Computed values

At the HSE06 level, an O monovacancy (VO) in Ag2 O4 Zn1 (I41/a, #88) (remark: The perfect crystal gains by a distortion that a defect or a carrier set off in another calculation, so it is probably unstable at 0 K, and these numbers are for the undistorted form) shows a (2-/1-) charge transition level above the VBM of 1.86 eV and a (2-/1-) charge transition level below the CBM of 0.32 eV.

According to HSE06, Mo on Zr's site in ZrO2 (Pca21) has an emission bandwidth at 300 K for electron capture by a center of charge +1 of 0.70 eV.